Computed values

Q: What does r2SCAN+rVV10 give for tetragonal (P42/nmc) ZrO2 with Sr on 6.25% of the cation sites and Nb on 12.5% of the cation sites (stress-free, one quasi-random Zr26Nb4Sr2O64 cell) (remark: the tetragonal cell is distorted, and is tetragonal only on average)?
A: The density is 5.906 g/cm³ and the effective polar phonon frequency is 230 cm-1.

Q: What does r2SCAN+rVV10 give for polar orthorhombic Hf₀.₂₅Zr₀.₇₅O₂ (space group 29) with cation-site Ga at 6.25% and compensating O vacancies on 1.56% of the O sublattice (relaxed lattice parameters and positions (zero stress), one Zr₂₃Hf₇Ga₂O₆₃ SQS, no configurational averaging)?
A: The density is 6.951 g/cm³ and the effective polar phonon frequency is 283 cm-1.

Q: What does DFT-PBEsol give for a random distribution of Cl on the Si sublattice of orthorhombic Ni₂Si (nickel silicide) in Pnma, #62 (19% of Si sites, equivalent to 6.2 per 100 total lattice sites) (remark: many defects may have changed form on relaxing)?
A: The density is 7.34 g/cm³ and the volume change from the perfect crystal with as many sites (uncertain by 0.5 points or more) is 4.7 %.

Task: estimate the DFT-PBEsol result for a random distribution of Cl on the Al sublattice of cubic intermetallic Al₃Sc in Pm3̄m, #221 (4% of Al sites, equivalent to 2.9 per 100 total lattice sites).
Answer: density 3.07 g/cm³ and volume change from the perfect crystal with as many sites (uncertain by 0.5 points or more) 1.2 %

Task: estimate the DFT-PBEsol result for a random distribution of Zr on the Al sublattice of cubic Al in Fm3̄m, #225 (c = 12.0/100 per lattice site).
Answer: density 3.40 g/cm³ and volume change from the perfect crystal with as many sites (uncertain by 0.5 points or more) 4.7 %

Q: What does DFT-PBEsol give for nitrogen atoms inserted at random interstitial positions in cubic CoSi (cobalt silicide) in P2₁3, #198 (3.1 per 100 host sites, ferromagnetic initial configuration)?
A: The density is 6.71 g/cm³ and the volume change from the perfect crystal with as many sites (uncertain by 0.5 points or more) is 3.1 %.

Q: What does DFT-PBEsol give for randomly placed interstitial O atoms in VSi2 in P6222 (5.8 per 100 lattice sites, begun with parallel moments) (remark: the interstitials may not be on their most stable site; not fully relaxed)?
A: The density is 4.65 g/cm³ and the volume change from the perfect crystal with as many sites (uncertain by 0.5 points or more) is 4.6 %.

Q: What does DFT-PBEsol give for randomly placed Si atoms on Zr sites in Zr2Si in I4/mcm (6.2 per 100 lattice sites, or 9% of the Zr sites)?
A: The density is 5.95 g/cm³ and the volume change from the perfect crystal with as many sites (uncertain by 0.5 points or more) is -2.1 %.